vdW-DF3-opt1 gives Al3In2La3MgY3 (Imm2, No. 44) (remark: doubtful: it includes the strain energy of another functional's geometry) a mixing energy relative to LaYInAl and LaYMgAl in the F-43m structure of -2.610 meV per atom.